Simulation summary

Q: What does r²SCAN give for beta-tungsten diphosphide (under biaxial strain of +1% in the (100) plane)?
A: The lowest Γ-point phonon frequency excluding acoustic modes (imaginary reported as negative) is 158.5 cm^-1.